First-principles data

BiInAuNi2 [P3m1]
functional: PBEsol
C33: 157.0 GPa
C44: 43.27 GPa
Voigt-Reuss-Hill Poisson ratio ν_VRH: 0.354
longitudinal sound speed in the polycrystalline material: 3.710 km s⁻¹
transverse acoustic velocity v_T in polycrystalline form: 1.761 km s⁻¹
Debye temperature from elastic wave velocities: 226.1 K

Ge11Si [P3m1]
functional: GFN1-xTB (tight binding)
C33: 122.5 GPa
C44: 30.77 GPa

ZrHfN2 [P-6m2]
functional: PBEsol
C33: 562.7 GPa
C44: 128.4 GPa
Voigt-Reuss-Hill Poisson ratio ν_VRH: 0.250
longitudinal sound speed in the polycrystalline material: 6.806 km s⁻¹
transverse acoustic velocity v_T in polycrystalline form: 3.930 km s⁻¹
Debye temperature from elastic wave velocities: 574.4 K

Al2SSe [P-6m2]
functional: PBE+D3(BJ)
C33: 38.53 GPa
C44: 8.96 GPa
highest zone-center phonon frequency of the computed cell: 483.6 cm-1